Simulation summary

We ran HSE06@PBE on cesium peroxide (CsO) [P6₃/mmc] and found that its calculated Eg is 3.6 eV.